DFT results

Calculations on the recoil ejection of SiCl from the surface of Si0.5Ge0.5(100)-2×1:H (one per dimer atom) after H→Cl exchange at 4.9 per nm² (kick along the outward normal to the group SiCl as a whole, which has 3 Si-Ge bonds to the surface and whose Si lies 2.03 Å below the highest atom, 1.22 nm² cell at 0 K, one trajectory after a recoil of 7.965 eV) with r²SCAN molecular dynamics yield a maximum retarding force on the recoiling SiCl fragment of 4.07 eV/Å, an outward z-displacement of SiCl at the point of maximum force of 1.08 Å, a polar emission angle of SiCl on clearing the surface of 34 deg, an in-plane translational energy of SiCl on leaving the surface of 0.30 eV, a KE_rot + KE_vib of SiCl as it clears the surface of 0.12 eV and an E_kin of the slab at the instant the ejected SiCl clears the surface of 0.65 eV.